MACE-MPA-0 (machine-learned potential) gives 3R-tungsten disulfide (#160) (remark: doubtful: it includes the strain energy of another functional's geometry) a ΔEf of -0.80 eV atom⁻¹. When WS2 (P63/mmc) is measured, the formation enthalpy is -62 kcal/mol (298 K).
GGA-PBE predicts that titanium monosilicide (#65) (remark: doubtful: it includes the strain energy of another functional's geometry) has a ΔEf of -0.52 eV atom⁻¹. Experimentally, TiSi (orthorhombic, Pnma) has a formation enthalpy of -39.2 kcal/mol, or -0.85 eV/atom.
GGA-PBE predicts that Al2As2Ga3P3 (#160) (remark: doubtful: it includes the strain energy of another functional's geometry) has a ΔEf of -0.46 eV atom⁻¹.
LDA predicts that AsCdPSn (#24) has a ΔEf of -0.06 eV atom⁻¹.
r²SCAN gives Cd2HgSSe2 (#44) (remark: doubtful: it includes the strain energy of another functional's geometry) a ΔEf of -0.57 eV atom⁻¹.
PET-MAD-S 1.6 (machine-learned potential) gives SnGe2Si5C4 (Pm) a ΔEf of 0.62 eV atom⁻¹.
GGA-PBEsol predicts that AlTaO4 (C2/c) has a ΔEf of -2.92 eV atom⁻¹.
LDA gives NaAlSSe (R3m) a ΔEf of -1.17 eV atom⁻¹.